Computed values

According to r2SCAN ΔSCF, an In atom (with a share of the trapped electrons; neighbours O at 2.11, 2.23, 2.23, 2.28 and 2.42 Å; nearest metal In at 3.22 Å; 1.95 Å from the defect) at an O vacancy (charge 0; the missing O was bonded to 4 In; nearest metals In at 1.8 Å, In at 1.9 Å, In at 2.2 Å, In at 2.9 Å and In at 3.5 Å) in amorphous In2O3 (a-In2O3) (remark: not checked against measurements; a learned potential made the glass; it may ionize in a larger cell) has a core-electron binding energy shift ΔCEBE of In 3d from the In mean in the defect-free film of -0.48 eV.
According to harmonic transition-state theory on optB88-vdW//rev-vdW-DF2, AlH2(CH2CHCH2)(ads) → AlH(CH2CHCH2)(ads) + H(ads) on Al-terminated NiAl(100) (remark: the same calculation in rev-vdW-DF2 missed its lab check on barriers) has a 200 °C forward rate constant, log10(k/s⁻¹) of 9.2, a 300 °C forward rate constant, log10(k/s⁻¹) of 9.9, a 400 °C forward rate constant, log10(k/s⁻¹) of 10.5, a log10 of the reverse rate constant in s⁻¹ at 300 °C, per site at unit coverages of 8.8 and a log10 of the reaction probability per gas-surface collision at 300 °C of 0.0.
According to r2SCAN, Ga-substituted wurtzite ZnO (cation-site fraction 12.5%) with compensating cation vacancies (cation-site fraction 6.25%) (relaxed lattice parameters and positions (zero stress), one Zn39Ga6O48 SQS, no configurational averaging) (remark: not checked against measurements) has a piezoelectrically stiffened longitudinal sound velocity along the c axis of 5.98 km s⁻¹.
At the one-shot HSE06 on r2SCAN+rVV10 orbitals and geometries level, a free-standing (10-10) film of 6 cation layers cut from wurtzite (P63mc) ZnO (2×1 cell, bare, doped with 1 Ca for Zn per 34 Å² cell, dopants in the second cation layer) (remark: not checked against measurements; the k-mesh can miss a band edge) shows an ionization energy of the surface near the dopants of 7.15 eV, an ionization energy I of the face farther from the dopants of 6.94 eV, an E_vac − E_CBM at the surface near the dopants of 4.68 eV, a χ (surface far from the dopants) of 4.48 eV and a calculated band gap (counting any surface states) of 2.46 eV.
At the r2SCAN ΔSCF on r2SCAN+rVV10 geometries level, a C atom (bonded to H and 2 C, and to 3 Co of the surface; one of 2 alike) of intact adsorbed Mo(C6H6)2 on bare (0001)-oriented cobalt surface (adsorbate coverage of 1.19 per nm²) (remark: not checked against measurements; partly dissociated, with a bond stretched by over 18%) shows a core-level C 1s binding-energy shift (relative to C bonded to H, 2 C and Mo in gaseous Mo(C6H6)2, after adding the adsorbate-free surface's work function) of -0.33 eV, an initial-state part of the C 1s shift (relative to C bonded to H, 2 C and Mo in gaseous Mo(C6H6)2, after adding the adsorbate-free surface's work function) of 2.17 eV and a final-state (screening) part of the C 1s shift (relative to C bonded to H, 2 C and Mo in gaseous Mo(C6H6)2, after adding the adsorbate-free surface's work function) of -2.50 eV.
At the r2SCAN+rVV10 level, a C atom (in C6H14O3V; bonded to H, O and 2 C; one of 2 alike) of the adsorbed product of the step Si-H* + VO(OiPr)3 → Si-VO(OiPr)2* + iPrOH on silicon (100) surface in the 2×1 reconstruction with one hydrogen atom bonded to each dimer atom (adsorbate coverage of 0.85 per nm²) (remark: the product may have lower forms) shows a d(C–H) of 1.10 Å, a d(C–O) of 1.43 Å, a smallest bond length d(C–C) of 1.51 Å, a maximum bond distance r_max(C–C) of 1.52 Å and a Δz above the uppermost heavy atom of the adsorbate-free surface of 3.2 Å.
At the HSE06 on r2SCAN geometries level, Mo interstitial in a-Y2O3 (charge state +1, EF at midgap, averaged over the lowest-energy site of each cell) (remark: not checked against measurements; a learned potential made the glass; the glass settled further in some cells) shows a formation energy with μ_Mo set to the energy of an isolated Mo atom of -3.19 eV.
At the RPBE//r2SCAN+rVV10 level, the reaction S (adatom) + Si (top layer) → S (top layer) + Si (adatom) (an adatom's exchange into the top layer) on 2×1-reconstructed clean Si(001) surface at +3.0% biaxial in-plane strain (2.51 nm² surface cell) (remark: not checked against measurements; a bare dimer is flat rather than buckled in some state; on this stretched face a flat dimer may be lower) shows a ΔrE of 1.20 eV and a reaction energy for forming the product at the most favourable site found of 0.88 eV.
At the rev-vdW-DF2//r2SCAN+rVV10 level, the reaction P2(g) → P2* (adsorption of a growth species) on bare GaSb(110) surface (1.58 nm² surface cell) (remark: not checked against measurements; includes a rearrangement of the surface) shows an adsorption energy E(surface + adsorbate) − E(surface) − E(free adsorbate) of -1.17 eV.
According to r2SCAN, grain-boundary Ni in fcc Cu (Σ17 symmetric tilt, (410) plane, [001] axis) (solute swapped for a Cu atom 1.5 Å from the plane of the boundary, one per 0.79 nm² of boundary area) (remark: this method missed its lab check) has an E_seg vs. substitutional solute in bulk Cu (E_seg < 0: segregation favored) of 0.04 eV.
According to PBEsol, the band of the bend of OH bonded to three Al (mixed with the Al-O stretch of O bonded to three Al and Hf; the 4th highest in wavenumber of 4 such; one mode per cell) at the reacting site after the step O-H* + HfCl4 → O-HfCl3* + HCl on hydroxylated α-Al2O3(1-102) (4.1 terminal OH/nm², 4.1 bridging OH/nm²) (cell area 1.2 nm²) (remark: such values missed their lab check in r2SCAN+rVV10; the product may have lower forms; less sure, as it couples to atoms that were held) has a harmonic normal-mode frequency of 605 cm-1.
According to rev-vdW-DF2, TiCpCl3 adsorbed on Al-terminated Al3Ti(110) precovered with 5.0 C2H5 per nm² (1.4 nm² cell) (remark: this method missed its lab check on clean surfaces; it binds differently on the clean surface) has an adsorption energy relative to that on the clean surface (positive = destabilized) of 0.45 eV.
At the r2SCAN on HSE06 geometries level, the complex formed by Sr replacing Hf and C replacing O (Sr(Hf)–C(O)) in ordered Hf0.5Zr0.5O2 (Pc, #7) (polar orthorhombic phase, Hf and Zr in alternate (001) planes, charge +1, spin 1/2, on the O site with 2 Hf and 2 Zr at a mean 2.19 Å, about C1 symmetry, nucleus: Zr with 6 O at 2.03 to 2.31 Å and 1 C at 2.28 Å, 2.28 Å from the atom with the most spin) (remark: this charge is never the stable one; the isotropic part is numerically unsure by about 3 MHz; the isotropic part lacks core polarization; in a test radical the isotropic part was over 25% off the all-electron value) shows an isotropic hyperfine parameter a for zirconium-91 of -21.4 MHz.
According to PBEsol, the band of the rock of NH2 bonded to Si (3 modes per cell) at the reacting site before the step N-H* + Si(nPr)Cl3 → N-Si(nPr)Cl2* + HCl on β-Si3N4(0001) surface terminated with 6.0 NH2 and 6.0 NH per nm² (cell area 1.5 nm²) (remark: such values missed their lab check in r2SCAN+rVV10) has an intensity-weighted band centre (harmonic) of 874 cm-1.
According to r2SCAN, an O atom (bonded to 2 In and 1 Ga at 1.91 to 2.16 Å) in amorphous In-Ga-Zn oxide (In:Ga:Zn = 1:4:1) (defect-free, quenched sample 3) (remark: such values missed their lab check; a learned potential made the glass) has a ¹⁷O NMR quadrupolar coupling parameter C_Q of 4.69 MHz and an electric field gradient asymmetry parameter of 0.45.
According to r2SCAN, cubic BN (F-43m) with O at 6.25% of the N positions and a dopant density of 5.3 × 10²¹ /cm³ (neutral dopants on a regular lattice, r2SCAN cell of the dopant-free crystal, SOC off) (remark: not checked against measurements) has a spectral weight of the unfolded band at the Fermi surface of 69 %, an O band character at EF of 9.1 % and a percentage contribution of the replaced atom to the undoped band at the Fermi level of 2.2 %.